Computed values

When SnTa2 in I4/mmm, no. 139 is calculated with MACE-MPA-0 (machine-learned potential), the energy of formation is 0.00 eV/atom.

When As3CdIn2PSi in Cm, no. 8 is calculated with mBEEF (remark: doubtful: it includes the strain energy of another functional's geometry), the energy of mixing from CdIn2SiAs4 and CdIn2SiP4 in the I-42m structure is 2.906 meV/atom.

We ran PBEsol on GePt2SiTi2 in R3m, no. 160 and found that its bulk modulus is 174 GPa.

When Pt4Ta in I4/m, no. 87 is calculated with SevenNet-l3i5 (machine-learned potential), the bulk modulus is 258 GPa.

When TiNb2Mo3 in Cmm2 is calculated with MACE-MPA-0 (machine-learned potential), the shear modulus (Hill average) is 59.06 GPa, the Young's modulus (Hill average) is 161.8 GPa, the Poisson's ratio (Hill average) is 0.370, the longitudinal speed of sound in a polycrystal is 5.758 km/s, the transverse speed of sound in a polycrystal is 2.619 km/s and the elastic Debye temperature is 343.4 K.

When Ag2LiS4Sb in I-4, no. 82 (uniaxial strain ε = +0.5% along [110]) is calculated with PBEsol (remark: without LO-TO splitting), the top optical phonon is 368 cm-1.

We ran BLYP on Ag2UO4 in I4/mmm and found that its mean electron mass is 0.46 m_e.

We ran EAM (force field) on γ-titanium monoaluminide (under +1.2% shear between [001] and [110]) (remark: without LO-TO splitting) and found that its top optical phonon is 412 cm-1.